Simulation summary

bare Ir(111) slab, C atom (in C11H10Co2O5; bonded to H, C and 2 Co) of the adsorbed product of the step CCTBA → CO* + C11H10Co2O5* (CCTBA dissociates at its Co-C bond), coverage 0.98 per nm² by r2SCAN on r2SCAN+rVV10 geometries (remark: the product may have lower forms) -> C Bader charge (ground state) -0.26 e
NH2/NH-terminated β-Si3N4(0001) with 6.0 NH2 nm⁻² and 6.0 NH nm⁻², C atom (in a molecule with no bond to the surface; bonded to N and 3 C) of intact adsorbed Ta(NtBu)(NEt2)3, coverage 0.67 per nm² by r2SCAN on r2SCAN+rVV10 geometries -> C Bader charge (ground state) 0.51 e, net Bader charge of the core-ionized carbon atom, core-hole charge included -0.66 e, Bader electrons gained by the adsorbate upon core-hole creation (overestimates the charge transfer) 0.05
bare W(110) slab, C atom (in C4H12N2Ti; bonded to 3 H and N; one of 4 alike) of the adsorbed product of the step Ti(NMe2)3* → Ti(NMe2)2* + NMe2* (earlier: Ti(NMe2)4 dissociates at its bond to NMe2), coverage 0.88 per nm² by r2SCAN on r2SCAN+rVV10 geometries (remark: the product may have lower forms) -> C Bader charge (ground state) 0.29 e, net Bader charge of the core-ionized carbon atom, core-hole charge included -0.81 e, Bader electrons gained by the adsorbate upon core-hole creation (overestimates the charge transfer) 0.62, full span of initial-state C 1s XPS shifts within the set of like atoms (highest − lowest) 0.28 eV
monoclinic HfO2 (P21/c), C on O's site next to Ca on Hf's site, charge +2, on the O site with 3 Hf at 2.04 to 2.14 Å, atom: C with 2 O at 1.30 to 1.34 Å, 3 Hf at 2.45 to 2.78 Å and 1 Ca at 2.52 Å, part of the defect by r2SCAN meta-GGA -> net Bader charge on C in the ground state 1.07 e
adsorbate-free 4H-SiC(11-20) surface, C atom (in C2H5S; bonded to 3 H and C) of reacted EtSH (split into C2H5S (on Si) and H (on C)), coverage 0.93 per nm² by r2SCAN on r2SCAN+rVV10 geometries (remark: other products may be lower) -> C Bader charge (ground state) 0.14 e, net Bader charge of the core-ionized carbon atom, core-hole charge included -1.10 e, Bader electrons gained by the adsorbate upon core-hole creation (overestimates the charge transfer) 0.17
α-cristobalite SiO2(101) slab with single (Q3) silanols at a coverage of 4.9 nm⁻², C atom (in C4H9O2Sb; bonded to 2 H, O and C) of the adsorbed product of the step O-Sb(OEt)2* + H → O-Sb(OEt)(OCHMe)* + H2 (earlier: Sb(OEt)3 binds at O-H and loses OEt as EtOH), coverage 0.61 per nm² by r2SCAN on r2SCAN+rVV10 geometries (remark: the product may have lower forms; less sure, as electrons probably drifted into a level that the hole pulls down) -> net Bader charge of the core-ionized carbon atom, core-hole charge included -0.56 e, Bader electrons gained by the adsorbate upon core-hole creation (overestimates the charge transfer) 0.10